First-principles data

Compound, Symmetry, System, Functional, Result
tetragonal Nb3Ni2, "I4/mmm, No. 139", "(110) slab, thickness t = 6.8 Å", AM05, density of electronic states g(E) within roughly 0.2 eV on either side of the Fermi level 1.242 states/eV per atom
rhombohedral Y4Zn3Al, "R-3m, No. 166", -, MACE-MPA-0 (machine-learned potential), shear modulus (VRH average) 33.72 GPa; polycrystalline Young's modulus (Hill) 84.91 GPa; c11 112.4 GPa; c12 37.62 GPa; c13 27.78 GPa; c33 117.9 GPa
hexagonal Mg6PtGa2, "P-62m, No. 189", -, PET-OMat-S (machine-learned potential), lowest ω_opt(Γ) (< 0 if imaginary) 64.20 cm^-1
ilmenite-type ZnGeO3, -, -, HSE06, calculated band gap Eg 4.4 eV